Crystal	Space group	Case	Method	Remark	Result
CdI2-type nickel dioxide	-	-	PBEsol+DMFT	-	largest lasting moment of a d shell in the paramagnet 0.032 μB; largest instantaneous moment of a d shell 1.197 μB
Cu3Na2KP2	R-3m	magnesium atom occupying a sodium lattice site (Mg_Na), 1 in 8	hybrid DFT (HSE06)	-	theoretical widest gap near the Fermi level 0.753 eV; theoretical gap between filled and empty levels 0.000 eV
NbTaAl2O8	C2	neutral aluminum-site vacancy (V_Al) (site 1 of 2), 24-atom cell	HSEsol	-	theoretical widest gap near the Fermi level 1.885 eV; theoretical gap between filled and empty levels 0.559 eV; net spin moment of the cell 3 μB; largest spin moment on one atom 0.717 μB
VTi2HfSe8	-	chlorine atom occupying a selenium lattice site (Cl_Se) (next to 1 Hf and 2 Ti) in a sheet, 1 in 16	hybrid DFT (HSE06)	doubtful: this k-mesh is coarse for a metal	work function 6.21 eV
Co2Pt4CuAl	Cm	-	PET-OMat-S (machine-learned potential)	-	energy of formation -0.24 eV per atom
Ga4N3As	Cm	lead atom occupying a gallium lattice site (Pb_Ga) (next to 3 N), 1 in 16	DFT (PBEsol)	-	substitution energy 3.21 eV
SnRh7	Fm-3m	lead atom occupying a tin lattice site (Pb_Sn), 1 in 4	SevenNet-l3i5 (machine-learned potential)	-	substitution energy 1.58 eV
YNiSiN	-	(100) film, about 7 Å thick (on the ordered crystal's own axes)	SG4	-	density of states within about 0.2 eV of the Fermi level 0.560 states/eV per atom
LaNdNi4Ge2Sb2	Imma	-	vdW-DF2	-	net moment 0.34 μB per atom
Pd5Te	Cmmm	-	MACE-MPA-0 (machine-learned potential)	without LO-TO splitting	top optical phonon 170 cm⁻¹
Sc2S	P63mc	neutral nitrogen interstitial (N_i), 24-atom cell, Sc-rich	vdW-DF3-opt1	doubtful: it includes the strain energy of another functional's geometry	defect formation energy -4.21 eV
PtZr2Ge2	P4/mbm	-	DFT (r2SCAN)	-	energy of formation -0.90 eV per atom
1T-niobium disulfide	-	-	GFN1-xTB (tight binding)	-	density of states within about 0.4 eV of the Fermi level 0.936 states/eV per atom
MnRbCs2O4	Imm2	(100) face, 9.4 Å film	r2SCAN+rVV10	-	electron affinity 1.66 eV
CuSO3	C2/m	neutral oxygen-site vacancy (V_O) (3-fold site), 30-atom cell	rVV10	-	net spin moment of the cell 0.042 μB; largest spin moment on one atom 0.470 μB
ZnMgTe2	Pnma	-	PET-OMat-S (machine-learned potential)	-	volume 37.4 Å³ per atom
V3NbO10	P1	-	hybrid DFT (HSE06)	doubtful: it relaxed to a cell whose proportions differ from the given one's by over 8%	theoretical band gap 3.40 eV
Ge4P5N3	R3	-	PET-OMat-S (machine-learned potential)	-	highest zone-centre vibration of the computed cell 715.2 cm⁻¹
In4Ca3Ge2	P31m	neutral interstitial germanium (Ge_i), 27-atom cell, from the pure elements	DFT (PBEsol)	-	defect formation energy 1.77 eV
AgCoTi4	P4/mmm	-	DFT (PBEsol)	-	bulk modulus 140 GPa
In2BaAs2	P2/m	germanium atom occupying an arsenic lattice site (Ge_As) (site 2 of 4), 1 in 16	DFT (r2SCAN)	-	substitution energy 1.39 eV
Sr2InSn	P21/m	(100) surface, 18.7 Å film	r2SCAN+SOC	-	work function 3.03 eV
HgBeS2	Pna21	(100) face, 12.8 Å film	hybrid DFT (HSE06)	-	theoretical smallest direct gap 2.725 eV
InIr4Y5	P4/mmm	(110) face, 7.1 Å film	N12	doubtful	density of states within about 0.2 eV of the Fermi level 0.548 states/eV per atom
Sn4ZnRh2	R-3m	(10-11) face, 7.4 Å film	hybrid DFT (HSE06)	doubtful: it includes the strain energy of another functional's geometry	surface energy 0.84 J/m²
Ni4Pd	C2/m	(100) face, 10.8 Å film	PBEsol+SOC	-	net moment 0.60 μB per atom
InAl3PAsSb2	Amm2	-	DFT (PBEsol)	-	hole mass (harmonic mean over directions) 0.185 m_e; shear modulus (Hill average) 30.86 GPa; Young's modulus (Hill average) 79.08 GPa; highest zone-centre vibration of the computed cell 355.5 cm⁻¹; energy of mixing from Al4PAsSb2 and In4PAsSb2 in the Amm2 structure 16.23 meV/atom; Poisson's ratio (Hill average) 0.281
GeSi2	I41/amd	(110) face, 8.3 Å film, hydrogen-capped	WC	-	ionization potential 5.00 eV
Sn3Cu10	P63/m	bismuth atom occupying a tin lattice site (Bi_Sn), 1 in 6	PET-MAD-S 1.6 (machine-learned potential)	-	substitution energy 0.91 eV
LiZnCl3	Cmc21	sheet, 3 layers	rVV10	-	mean electron mass 0.44 electron masses
Ni2RuSc5	I4/mcm	neutral boron interstitial (B_i), 32-atom cell, from the pure elements	DFT (PBEsol)	-	defect formation energy 0.05 eV
ZnMgO2	C222	neutral magnesium-site vacancy (V_Mg) (site 2 of 2), 24-atom cell	DFT (r2SCAN)	-	net spin moment of the cell 2 μB; largest spin moment on one atom 0.432 μB